When As<sub>4</sub>Te<sub>3</sub> (#166) (-0.8% biaxial strain in the (0001) plane) is calculated with PET-OMAD-S (machine-learned potential), the E(ε) − E(0) is 0.802 meV atom⁻¹ and the avg. in-plane stress (+ = tension) is -0.635 GPa.